Relaxed structures from a DFT study of these cases:
- (cyclopentadienyl)indium adsorbed on a full inhibitor layer of (dimethylamino)trimethylsilane (bound by SiMe3(NMe2) + H* → SiC3H9* + C2H7N; 2.5 per nm²) on amorphous HfO2 with 6.7 OH per nm²
- the reaction O-H* + InCp → O-In* + CpH (InCp = (cyclopentadienyl)indium) at a full inhibitor layer of (dimethylamino)trimethylsilane (bound by SiMe3(NMe2) + H* → SiC3H9* + C2H7N; 2.5 per nm²) on amorphous HfO2 with 6.7 OH per nm²
- the reaction O-[C3H9Si]* + InCp → O-In* + [C3H9Si]C5H5 (InCp = (cyclopentadienyl)indium) at a full inhibitor layer of (dimethylamino)trimethylsilane (bound by SiMe3(NMe2) + H* → SiC3H9* + C2H7N; 2.5 per nm²) on amorphous HfO2 with 6.7 OH per nm²
- (cyclopentadienyl)indium adsorbed on a full inhibitor layer of (dimethylamino)trimethylsilane (bound by SiMe3(NMe2) + H* → SiC3H9* + C2H7N; 2.5 per nm²), less one molecule per cell, on amorphous HfO2 with 6.7 OH per nm²
- the reaction O-H* + InCp → O-In* + CpH (InCp = (cyclopentadienyl)indium) at a full inhibitor layer of (dimethylamino)trimethylsilane (bound by SiMe3(NMe2) + H* → SiC3H9* + C2H7N; 2.5 per nm²), less one molecule per cell, on amorphous HfO2 with 6.7 OH per nm²
- the reaction O-[C3H9Si]* + InCp → O-In* + [C3H9Si]C5H5 (InCp = (cyclopentadienyl)indium) at a full inhibitor layer of (dimethylamino)trimethylsilane (bound by SiMe3(NMe2) + H* → SiC3H9* + C2H7N; 2.5 per nm²), less one molecule per cell, on amorphous HfO2 with 6.7 OH per nm²

They can include metastable forms and reference structures, such as a clean host or a free molecule. Learned potentials proposed many of the starting structures, and made any amorphous part.

A slab (C11H35Hf28InO63Si2), relaxed in r2SCAN+rVV10 with the first 49 atoms held:
140
Lattice="11.0452 0 0 -0.3012 10.8186 0 0 0 30" pbc="T T F"
H 3.936 6.808 6
O 4.147 7.473 6.655
H 0.503 1.544 7.021
H 2.618 3.776 7.005
O 1.034 0.885 7.479
O 1.971 3.436 7.627
H 6.892 8.544 7.691
O 1.544 9.102 7.87
O 9.528 8.735 8.066
Hf 3.057 7.979 8.209
H 4.377 10.627 8.22
O 2.018 6.307 8.3
O 4.565 9.685 8.312
O 6.901 8.257 8.61
Hf -0.088 9.996 8.559
O 10.165 4.413 8.75
Hf 2.333 1.742 8.914
O 4.261 1.958 8.916
Hf 1.026 4.792 8.981
H 6.879 6.044 8.958
O 9.872 0.572 9.287
O 6.962 5.309 9.578
O 7.571 2.533 9.751
Hf 8.725 8.243 9.782
O 1.72 0.124 9.932
Hf 5.617 9.168 10.042
O 1.548 3.061 10.13
Hf 8.717 4.309 10.109
O 3.958 7.954 10.117
Hf 5.618 2.347 10.356
O 9.403 6.454 10.389
O 10.53 9.066 10.431
O 5.564 0.263 10.567
Hf 8.797 1.012 10.78
O 7.66 9.826 10.836
O 0.983 5.385 10.872
O 5.046 4.194 10.951
O 6.887 7.56 10.973
O 9.74 2.813 11.216
Hf 6.206 5.764 11.69
O 1.466 8.172 11.661
Hf 0.733 10.249 11.7
Hf -0.152 6.857 11.828
Hf 0.517 3.438 11.92
O 7.726 4.499 11.956
O 4.279 2.079 12.061
O 6.846 1.814 12.203
Hf 3.387 7.977 12.179
O 5.192 9.052 12.168
O 9.965 0.176 12.262
O 0.996 1.492 12.352
O 4.182 6.122 12.35
O 2.783 10.185 12.549
Hf 5.165 0.3 12.628
O 10.287 5.043 12.596
Hf 7.383 8.7 12.745
Hf 4.041 3.959 12.82
O 9.405 8.106 12.79
O 2.073 3.991 13.155
O 6.752 6.894 13.476
O 6.706 10.468 13.485
Hf 7.488 3.149 13.594
O 5.809 4.307 13.609
O 0.442 9.917 13.729
O 0.379 6.882 13.919
Hf 10.784 1.071 13.994
O -0.062 3.162 14.21
O 3.004 8.111 14.24
O 8.86 1.742 14.281
O 4.465 0.064 14.521
Hf 10.23 5.157 14.579
Hf 10.145 8.61 14.742
O 8.288 4.707 14.825
O 7.945 8.774 14.844
Hf 2.248 10.081 14.75
O 3.873 2.804 14.888
H 5.782 4.896 14.948
O 6.542 1.897 15.041
Hf 7.897 0.151 15.148
O 1.549 1.237 15.089
Hf 1.868 3.338 15.117
O 3.226 5.239 15.112
Hf 7.432 6.704 15.382
Hf 1.907 6.815 15.375
O 9.621 10.531 15.403
O 9.47 6.848 15.626
O 0.762 5.05 15.806
O 5.87 5.342 15.871
O 0.988 8.637 15.852
Hf 4.856 1.42 15.954
O 6.492 0 16.692
O 3.1 10.762 16.682
Hf 4.178 4.835 16.887
O 6.696 7.678 16.98
H 6.055 9.917 17.03
H 10.886 1.933 17.243
O 2.52 3.469 17.172
O 2.914 6.567 17.21
H 2.804 0.083 17.422
O 5.092 2.925 17.465
H 10.376 3.61 17.574
H 6.078 7.208 17.555
H 5.968 3.019 17.854
H 10.59 6.976 17.911
C 10.896 2.742 17.984
H 7.664 4.054 18.087
H 2.896 7.029 18.052
H 1.247 9.009 18.199
H 8.175 5.719 18.311
Si 1.595 3.147 18.522
O 4.996 5.596 18.546
H 10.322 2.384 18.844
C 7.761 4.851 18.834
C 10.71 7.578 18.802
In 9.209 9.656 18.909
H 1.881 0.721 19.01
C 0.577 8.654 18.969
H 1.16 5.49 19.198
H 3.391 1.613 19.329
C 2.302 1.652 19.401
H 8.51 4.519 19.558
C 1.639 4.622 19.654
Si 6.143 5.312 19.679
H 2.665 4.897 19.912
C 9.993 7.428 20.017
H 6.717 7.691 20.052
H 5.477 2.974 20.248
H 9.24 6.684 20.22
C 0.415 9.165 20.278
H 2.042 1.681 20.463
H 1.109 4.406 20.586
C 6.375 6.867 20.685
H 0.973 9.98 20.717
C 5.604 3.91 20.796
C 10.454 8.41 20.924
H 5.425 7.164 21.137
H 4.65 4.141 21.277
H 7.104 6.742 21.49
H 6.338 3.735 21.588
H 10.109 8.549 21.938

A slab (C6H30Hf28O63Si2), relaxed in r2SCAN+rVV10 with the first 49 atoms held:
129
Lattice="11.0452 0 0 -0.3012 10.8186 0 0 0 30" pbc="T T F"
H 3.936 6.808 6
O 4.147 7.473 6.655
H 0.503 1.544 7.021
H 2.618 3.776 7.005
O 1.034 0.885 7.479
O 1.971 3.436 7.627
H 6.892 8.544 7.691
O 1.544 9.102 7.87
O 9.528 8.735 8.066
Hf 3.057 7.979 8.209
H 4.377 10.627 8.22
O 2.018 6.307 8.3
O 4.565 9.685 8.312
O 6.901 8.257 8.61
Hf -0.088 9.996 8.559
O 10.165 4.413 8.75
Hf 2.333 1.742 8.914
O 4.261 1.958 8.916
Hf 1.026 4.792 8.981
H 6.879 6.044 8.958
O 9.872 0.572 9.287
O 6.962 5.309 9.578
O 7.571 2.533 9.751
Hf 8.725 8.243 9.782
O 1.72 0.124 9.932
Hf 5.617 9.168 10.042
O 1.548 3.061 10.13
Hf 8.717 4.309 10.109
O 3.958 7.954 10.117
Hf 5.618 2.347 10.356
O 9.403 6.454 10.389
O 10.53 9.066 10.431
O 5.564 0.263 10.567
Hf 8.797 1.012 10.78
O 7.66 9.826 10.836
O 0.983 5.385 10.872
O 5.046 4.194 10.951
O 6.887 7.56 10.973
O 9.74 2.813 11.216
Hf 6.206 5.764 11.69
O 1.466 8.172 11.661
Hf 0.733 10.249 11.7
Hf -0.152 6.857 11.828
Hf 0.517 3.438 11.92
O 7.726 4.499 11.956
O 4.279 2.079 12.061
O 6.846 1.814 12.203
Hf 3.387 7.977 12.179
O 5.192 9.052 12.168
O 9.965 0.176 12.263
O 0.996 1.49 12.349
O 4.18 6.122 12.351
Hf 5.159 0.3 12.628
O 10.291 5.043 12.6
O 2.785 10.187 12.552
Hf 7.385 8.704 12.742
Hf 4.043 3.957 12.823
O 9.408 8.103 12.793
O 2.074 3.993 13.152
O 6.751 6.897 13.472
O 6.702 10.471 13.481
Hf 7.493 3.151 13.59
O 5.812 4.313 13.607
O 0.446 9.914 13.732
O 0.382 6.884 13.924
Hf 10.786 1.071 13.993
O -0.058 3.161 14.211
O 3.001 8.112 14.244
O 8.861 1.743 14.273
O 4.469 0.063 14.528
Hf 10.233 5.162 14.585
O 8.292 4.707 14.827
Hf 10.146 8.614 14.75
O 7.945 8.779 14.837
Hf 2.249 10.084 14.757
O 3.88 2.8 14.871
H 5.794 4.89 14.948
O 6.545 1.903 15.042
Hf 7.898 0.154 15.142
O 1.558 1.235 15.082
Hf 1.873 3.338 15.112
O 3.223 5.233 15.117
Hf 7.432 6.712 15.376
Hf 1.905 6.822 15.378
O 9.62 10.536 15.401
O 9.469 6.852 15.628
O 0.766 5.045 15.814
O 5.879 5.337 15.872
O 0.989 8.639 15.869
Hf 4.859 1.426 15.956
O 6.506 0.003 16.695
O 3.097 10.774 16.69
Hf 4.187 4.839 16.885
O 6.662 7.683 16.95
H 6.066 9.917 17.021
O 2.544 3.45 17.17
O 2.93 6.578 17.205
H 0.027 1.589 17.3
H 2.785 0.063 17.422
O 5.135 2.951 17.449
H 10.404 3.237 17.363
H 6.052 7.212 17.533
H 6.047 3.091 17.73
C 10.971 2.486 17.919
H 3.023 7.085 18.013
H 7.848 4.836 18.085
Si 1.584 3.128 18.496
O 4.974 5.616 18.554
H 10.371 2.21 18.792
H 0.873 5.456 18.881
H 7.481 3.422 19.089
C 7.593 4.512 19.099
H 2.106 0.803 19.255
H 3.511 1.868 19.426
C 2.425 1.813 19.53
C 1.378 4.695 19.48
H 7.082 7.664 19.64
H 8.463 4.722 19.728
H 2.345 5.095 19.798
Si 6.069 5.405 19.755
H 0.783 4.512 20.378
C 6.581 7.074 20.412
H 2.186 1.937 20.589
H 4.993 3.401 20.73
H 5.712 7.641 20.756
C 5.302 4.377 21.113
H 7.268 6.974 21.257
H 4.419 4.866 21.531
H 6.005 4.206 21.932

A slab (C6H30Hf28O63Si2), relaxed in r2SCAN+rVV10 with the first 49 atoms held:
129
Lattice="11.0452 0 0 -0.3012 10.8186 0 0 0 30" pbc="T T F"
H 3.936 6.808 6
O 4.147 7.473 6.655
H 0.503 1.544 7.021
H 2.618 3.776 7.005
O 1.034 0.885 7.479
O 1.971 3.436 7.627
H 6.892 8.544 7.691
O 1.544 9.102 7.87
O 9.528 8.735 8.066
Hf 3.057 7.979 8.209
H 4.377 10.627 8.22
O 2.018 6.307 8.3
O 4.565 9.685 8.312
O 6.901 8.257 8.61
Hf -0.088 9.996 8.559
O 10.165 4.413 8.75
Hf 2.333 1.742 8.914
O 4.261 1.958 8.916
Hf 1.026 4.792 8.981
H 6.879 6.044 8.958
O 9.872 0.572 9.287
O 6.962 5.309 9.578
O 7.571 2.533 9.751
Hf 8.725 8.243 9.782
O 1.72 0.124 9.932
Hf 5.617 9.168 10.042
O 1.548 3.061 10.13
Hf 8.717 4.309 10.109
O 3.958 7.954 10.117
Hf 5.618 2.347 10.356
O 9.403 6.454 10.389
O 10.53 9.066 10.431
O 5.564 0.263 10.567
Hf 8.797 1.012 10.78
O 7.66 9.826 10.836
O 0.983 5.385 10.872
O 5.046 4.194 10.951
O 6.887 7.56 10.973
O 9.74 2.813 11.216
Hf 6.206 5.764 11.69
O 1.466 8.172 11.661
Hf 0.733 10.249 11.7
Hf -0.152 6.857 11.828
Hf 0.517 3.438 11.92
O 7.726 4.499 11.956
O 4.279 2.079 12.061
O 6.846 1.814 12.203
Hf 3.387 7.977 12.179
O 5.192 9.052 12.168
O 9.96 0.168 12.263
O 0.986 1.482 12.342
O 4.176 6.114 12.34
O 2.792 10.178 12.547
Hf 5.161 0.299 12.63
O 10.295 5.041 12.596
Hf 7.387 8.703 12.741
Hf 4.038 3.986 12.792
O 9.405 8.096 12.786
O 2.088 3.909 13.157
O 6.744 6.89 13.469
O 6.697 10.465 13.484
Hf 7.489 3.135 13.603
O 5.794 4.275 13.607
O 0.448 9.908 13.73
O 0.378 6.884 13.921
Hf 10.793 1.068 13.992
O -0.065 3.162 14.221
O 3.006 8.108 14.24
O 8.866 1.735 14.263
O 4.442 0.117 14.523
Hf 10.221 5.163 14.579
O 8.28 4.702 14.81
Hf 10.151 8.602 14.75
O 7.949 8.773 14.83
Hf 2.249 10.079 14.754
H 5.794 4.877 14.931
Hf 7.914 0.14 15.14
O 1.575 1.234 15.07
O 6.564 1.879 15.074
Hf 1.862 3.341 15.146
O 3.197 5.208 15.053
O 3.913 2.859 15.155
Hf 7.411 6.703 15.37
Hf 1.916 6.809 15.382
O 9.631 10.528 15.398
O 9.45 6.847 15.627
O 0.747 5.061 15.807
O 5.873 5.319 15.855
O 0.989 8.626 15.869
Hf 4.911 1.353 16.034
O 3.11 10.697 16.697
O 6.23 10.726 16.69
Hf 4.181 4.703 16.82
O 6.566 7.726 16.887
H 6.121 9.791 16.956
H 10.29 3.026 17.215
O 2.399 3.541 17.224
O 2.996 6.51 17.163
H 0.102 1.479 17.36
H 5.928 7.245 17.429
H 2.512 10.736 17.447
O 5.029 2.806 17.565
C 10.894 2.405 17.885
H 7.639 4.097 17.866
H 3.111 6.97 17.996
H 8.237 5.738 18.126
H 5.544 2.84 18.373
Si 1.37 3.304 18.502
O 4.976 5.455 18.513
C 7.808 4.864 18.627
H 0.412 5.582 18.556
H 10.255 2.136 18.73
H 2.575 1.288 19.328
H 8.573 4.493 19.315
C 0.902 4.929 19.282
Si 6.238 5.332 19.545
H 1.784 5.445 19.669
H 6.708 7.753 19.692
C 2.266 2.247 19.753
H 3.169 2.753 20.104
H 0.217 4.773 20.12
H 5.812 2.997 20.435
C 6.514 6.959 20.417
H 1.639 2.039 20.623
C 5.851 4.017 20.83
H 5.649 7.248 21.018
H 7.38 6.901 21.083
H 4.883 4.218 21.295
H 6.603 4.015 21.623

A slab (C11H35Hf28InO63Si2), relaxed in r2SCAN+rVV10 with the first 49 atoms held:
140
Lattice="11.0452 0 0 -0.3012 10.8186 0 0 0 30" pbc="T T F"
H 3.936 6.808 6
O 4.147 7.473 6.655
H 0.503 1.544 7.021
H 2.618 3.776 7.005
O 1.034 0.885 7.479
O 1.971 3.436 7.627
H 6.892 8.544 7.691
O 1.544 9.102 7.87
O 9.528 8.735 8.066
Hf 3.057 7.979 8.209
H 4.377 10.627 8.22
O 2.018 6.307 8.3
O 4.565 9.685 8.312
O 6.901 8.257 8.61
Hf -0.088 9.996 8.559
O 10.165 4.413 8.75
Hf 2.333 1.742 8.914
O 4.261 1.958 8.916
Hf 1.026 4.792 8.981
H 6.879 6.044 8.958
O 9.872 0.572 9.287
O 6.962 5.309 9.578
O 7.571 2.533 9.751
Hf 8.725 8.243 9.782
O 1.72 0.124 9.932
Hf 5.617 9.168 10.042
O 1.548 3.061 10.13
Hf 8.717 4.309 10.109
O 3.958 7.954 10.117
Hf 5.618 2.347 10.356
O 9.403 6.454 10.389
O 10.53 9.066 10.431
O 5.564 0.263 10.567
Hf 8.797 1.012 10.78
O 7.66 9.826 10.836
O 0.983 5.385 10.872
O 5.046 4.194 10.951
O 6.887 7.56 10.973
O 9.74 2.813 11.216
Hf 6.206 5.764 11.69
O 1.466 8.172 11.661
Hf 0.733 10.249 11.7
Hf -0.152 6.857 11.828
Hf 0.517 3.438 11.92
O 7.726 4.499 11.956
O 4.279 2.079 12.061
O 6.846 1.814 12.203
Hf 3.387 7.977 12.179
O 5.192 9.052 12.168
O 9.949 0.164 12.268
O 0.973 1.477 12.34
O 4.167 6.111 12.334
O 2.795 10.176 12.519
Hf 5.191 0.312 12.614
O 10.304 5.049 12.597
Hf 7.378 8.696 12.744
Hf 4.021 3.995 12.764
O 9.397 8.09 12.788
O 2.085 3.875 13.172
O 6.728 6.881 13.471
O 6.708 10.461 13.485
O 5.755 4.251 13.621
Hf 7.442 3.105 13.657
O 0.446 9.893 13.744
O 0.379 6.902 13.937
Hf 10.777 1.062 13.994
O -0.083 3.16 14.223
O 2.998 8.111 14.24
O 8.85 1.729 14.283
O 4.445 0.171 14.464
Hf 10.212 5.155 14.577
Hf 10.122 8.595 14.737
Hf 2.298 10.118 14.725
O 8.266 4.694 14.806
O 7.936 8.754 14.833
H 5.756 4.872 14.943
O 3.198 5.18 15.048
O 1.547 1.239 15.062
O 6.532 1.834 15.118
Hf 7.886 0.142 15.158
Hf 1.852 3.328 15.173
O 3.881 2.832 15.315
Hf 7.4 6.679 15.372
Hf 1.948 6.774 15.373
O 9.618 10.516 15.411
O 9.439 6.837 15.626
O 0.742 5.067 15.794
O 5.853 5.303 15.867
O 0.998 8.624 15.951
Hf 4.827 1.225 16.128
O 3.028 10.662 16.632
O 6.198 10.647 16.706
Hf 4.179 4.62 16.84
O 6.581 7.686 16.917
H 6.139 9.701 16.953
H 10.164 3.111 17.207
O 3.03 6.495 17.151
O 2.325 3.606 17.276
H 0.071 1.624 17.376
H 5.996 7.166 17.483
O 4.991 2.726 17.624
H 7.58 3.913 17.697
C 10.797 2.537 17.89
In 1.378 9.853 17.937
H 8.243 5.528 17.997
H 3.121 6.956 17.989
H 4.597 8.649 18.233
H 0.204 5.779 18.294
H 5.418 2.748 18.483
Si 1.221 3.522 18.51
C 7.804 4.645 18.478
O 4.994 5.353 18.544
H 10.165 2.225 18.727
H 4.235 0.299 19.097
H 8.585 4.23 19.12
C 0.67 5.205 19.098
C 4.253 8.973 19.204
Si 6.304 5.122 19.499
H 1.509 5.785 19.491
H 2.295 1.596 19.647
C 4.429 10.364 19.725
H 5.492 10.643 19.737
H 6.899 7.507 19.787
C 2.052 2.627 19.92
H -0.059 5.1 19.907
H 3.481 7.156 20.114
H 2.985 3.13 20.191
C 3.68 8.22 20.169
H 5.829 2.75 20.344
C 6.745 6.66 20.459
H 1.417 2.59 20.808
C 5.96 3.758 20.752
H 7.68 6.495 21.004
C 3.842 10.303 21.098
H 5.979 6.945 21.182
H 5.06 3.986 21.33
C 3.412 9.049 21.337
H 6.793 3.695 21.457
H 4.084 0.332 21.767
H 2.94 8.696 22.245

A slab (C6H29Hf28InO63Si2), relaxed in r2SCAN+rVV10 with the first 49 atoms held:
129
Lattice="11.0452 0 0 -0.3012 10.8186 0 0 0 30" pbc="T T F"
H 3.936 6.808 6
O 4.147 7.473 6.655
H 0.503 1.544 7.021
H 2.618 3.776 7.005
O 1.034 0.885 7.479
O 1.971 3.436 7.627
H 6.892 8.544 7.691
O 1.544 9.102 7.87
O 9.528 8.735 8.066
Hf 3.057 7.979 8.209
H 4.377 10.627 8.22
O 2.018 6.307 8.3
O 4.565 9.685 8.312
O 6.901 8.257 8.61
Hf -0.088 9.996 8.559
O 10.165 4.413 8.75
Hf 2.333 1.742 8.914
O 4.261 1.958 8.916
Hf 1.026 4.792 8.981
H 6.879 6.044 8.958
O 9.872 0.572 9.287
O 6.962 5.309 9.578
O 7.571 2.533 9.751
Hf 8.725 8.243 9.782
O 1.72 0.124 9.932
Hf 5.617 9.168 10.042
O 1.548 3.061 10.13
Hf 8.717 4.309 10.109
O 3.958 7.954 10.117
Hf 5.618 2.347 10.356
O 9.403 6.454 10.389
O 10.53 9.066 10.431
O 5.564 0.263 10.567
Hf 8.797 1.012 10.78
O 7.66 9.826 10.836
O 0.983 5.385 10.872
O 5.046 4.194 10.951
O 6.887 7.56 10.973
O 9.74 2.813 11.216
Hf 6.206 5.764 11.69
O 1.466 8.172 11.661
Hf 0.733 10.249 11.7
Hf -0.152 6.857 11.828
Hf 0.517 3.438 11.92
O 7.726 4.499 11.956
O 4.279 2.079 12.061
O 6.846 1.814 12.203
Hf 3.387 7.977 12.179
O 5.192 9.052 12.168
O 9.946 0.163 12.27
O 0.972 1.475 12.339
O 4.169 6.112 12.336
O 2.792 10.176 12.521
Hf 5.192 0.314 12.616
O 10.307 5.049 12.602
Hf 7.38 8.699 12.742
Hf 4.024 3.994 12.77
O 9.399 8.09 12.787
O 2.086 3.872 13.167
O 6.733 6.883 13.471
O 6.706 10.461 13.485
O 5.761 4.258 13.62
Hf 7.446 3.107 13.655
O 0.445 9.892 13.744
O 0.379 6.903 13.942
Hf 10.777 1.061 13.994
O -0.082 3.158 14.224
O 2.996 8.111 14.238
O 8.851 1.73 14.284
O 4.44 0.176 14.463
Hf 10.211 5.156 14.582
Hf 10.122 8.597 14.738
Hf 2.297 10.12 14.721
O 8.267 4.694 14.809
O 7.945 8.761 14.827
H 5.77 4.877 14.943
O 3.201 5.18 15.032
O 1.554 1.237 15.057
O 6.533 1.835 15.111
Hf 7.888 0.142 15.158
Hf 1.854 3.321 15.166
O 3.889 2.831 15.297
Hf 7.395 6.691 15.372
Hf 1.949 6.767 15.368
O 9.621 10.518 15.413
O 9.435 6.842 15.63
O 0.744 5.062 15.797
O 5.86 5.31 15.867
O 1.007 8.627 15.956
Hf 4.839 1.226 16.127
O 3.046 10.645 16.64
O 6.194 10.648 16.694
Hf 4.182 4.61 16.821
O 6.524 7.737 16.864
H 6.115 9.7 16.933
O 3.026 6.493 17.145
H 10.229 3.061 17.248
O 2.339 3.583 17.259
H 0.081 1.543 17.439
H 5.875 7.26 17.395
O 5.018 2.737 17.609
C 10.842 2.475 17.941
H 7.627 4.1 17.851
H 3.117 6.854 18.029
In 1.595 9.66 17.975
H 8.183 5.768 18.084
H 0.306 5.696 18.446
H 5.411 2.767 18.483
Si 1.297 3.425 18.537
O 4.933 5.348 18.536
C 7.789 4.884 18.598
H 10.199 2.207 18.785
C 0.791 5.087 19.212
H 8.578 4.545 19.276
H 2.547 1.501 19.469
Si 6.22 5.291 19.544
H 1.657 5.635 19.594
H 6.601 7.732 19.671
C 2.199 2.463 19.855
H 0.092 4.967 20.045
H 3.076 3.02 20.196
C 6.416 6.937 20.398
H 5.91 2.945 20.457
H 1.568 2.266 20.724
C 5.947 3.967 20.847
H 5.52 7.199 20.966
H 7.258 6.927 21.094
H 5.013 4.14 21.388
H 6.758 3.988 21.58

A slab (C6H30Hf28O63Si2), relaxed in r2SCAN+rVV10 with the first 49 atoms held:
129
Lattice="11.0452 0 0 -0.3012 10.8186 0 0 0 30" pbc="T T F"
H 3.936 6.808 6
O 4.147 7.473 6.655
H 0.503 1.544 7.021
H 2.618 3.776 7.005
O 1.034 0.885 7.479
O 1.971 3.436 7.627
H 6.892 8.544 7.691
O 1.544 9.102 7.87
O 9.528 8.735 8.066
Hf 3.057 7.979 8.209
H 4.377 10.627 8.22
O 2.018 6.307 8.3
O 4.565 9.685 8.312
O 6.901 8.257 8.61
Hf -0.088 9.996 8.559
O 10.165 4.413 8.75
Hf 2.333 1.742 8.914
O 4.261 1.958 8.916
Hf 1.026 4.792 8.981
H 6.879 6.044 8.958
O 9.872 0.572 9.287
O 6.962 5.309 9.578
O 7.571 2.533 9.751
Hf 8.725 8.243 9.782
O 1.72 0.124 9.932
Hf 5.617 9.168 10.042
O 1.548 3.061 10.13
Hf 8.717 4.309 10.109
O 3.958 7.954 10.117
Hf 5.618 2.347 10.356
O 9.403 6.454 10.389
O 10.53 9.066 10.431
O 5.564 0.263 10.567
Hf 8.797 1.012 10.78
O 7.66 9.826 10.836
O 0.983 5.385 10.872
O 5.046 4.194 10.951
O 6.887 7.56 10.973
O 9.74 2.813 11.216
Hf 6.206 5.764 11.69
O 1.466 8.172 11.661
Hf 0.733 10.249 11.7
Hf -0.152 6.857 11.828
Hf 0.517 3.438 11.92
O 7.726 4.499 11.956
O 4.279 2.079 12.061
O 6.846 1.814 12.203
Hf 3.387 7.977 12.179
O 5.192 9.052 12.168
O 9.958 0.169 12.264
O 0.986 1.482 12.342
O 4.179 6.114 12.345
O 2.79 10.179 12.546
Hf 5.162 0.3 12.631
O 10.293 5.04 12.594
Hf 7.388 8.703 12.739
Hf 4.043 3.98 12.803
O 9.406 8.097 12.786
O 2.089 3.917 13.154
O 6.745 6.89 13.469
O 6.7 10.464 13.48
Hf 7.486 3.137 13.603
O 5.797 4.283 13.625
O 0.448 9.907 13.729
O 0.377 6.883 13.917
Hf 10.791 1.067 13.991
O -0.064 3.161 14.217
O 3.006 8.107 14.236
O 8.866 1.739 14.267
O 4.446 0.102 14.524
Hf 10.223 5.161 14.578
Hf 10.153 8.603 14.749
O 8.281 4.705 14.815
O 7.949 8.772 14.829
Hf 2.249 10.079 14.754
H 5.796 4.882 14.972
Hf 7.913 0.14 15.137
O 1.57 1.23 15.072
O 6.559 1.872 15.061
O 3.907 2.843 15.124
Hf 1.862 3.335 15.139
O 3.2 5.202 15.063
Hf 7.419 6.705 15.366
Hf 1.919 6.806 15.371
O 9.631 10.527 15.398
O 9.454 6.846 15.626
O 0.749 5.057 15.805
O 5.876 5.33 15.894
O 0.99 8.623 15.866
Hf 4.91 1.354 16.029
O 3.111 10.696 16.697
O 6.233 10.73 16.69
Hf 4.17 4.702 16.839
O 6.6 7.731 16.901
H 6.129 9.796 16.959
O 3.01 6.545 17.144
H 10.321 2.983 17.225
O 2.402 3.525 17.215
H 0.123 1.439 17.425
H 5.975 7.239 17.444
O 5.051 2.811 17.539
H 2.516 10.73 17.451
C 10.917 2.382 17.921
H 3.042 7.019 17.977
H 5.576 2.939 18.332
Si 1.394 3.296 18.511
H 0.407 5.56 18.533
O 4.828 5.3 18.629
H 10.27 2.145 18.771
H 4.596 8.371 19.09
C 0.924 4.934 19.264
H 7.402 6.954 19.328
H 2.586 1.283 19.363
H 1.81 5.473 19.608
C 2.318 2.265 19.762
Si 5.165 6.107 20.004
H 3.229 7.703 20.006
C 4.321 7.787 19.974
H 3.246 2.765 20.052
H 0.265 4.796 20.126
H 7.528 5.385 20.129
C 7.01 6.348 20.15
H 1.727 2.105 20.667
H 4.61 8.379 20.848
H 7.275 6.845 21.087
H 3.461 4.983 21.431
H 5.018 4.161 21.539
C 4.54 5.142 21.478
H 4.756 5.669 22.411
